Computed values

LDA run on RuIrO4 [Cmmm] (remark: without LO-TO splitting) finished: top zone-centre optical mode = 763 1/cm
PBEsol run on trigonal HgZn3S2Te2 [P3m1] finished: unit-cell parameter a = 4.094 Å, length of lattice vector c = 13.74 Å, ρ = 5.964 g/cm3, average nearest-neighbor distance = 2.458 Å, minimum first-shell coordination distance d_min of Hg = 2.497 Å, largest Hg–ligand distance in the first coordination shell = 2.748 Å